1. ordered Ga0.5Al0.5N [Pmn21], +2.4% [100] uniaxial strain: LDA electron effective mass 0.25 m₀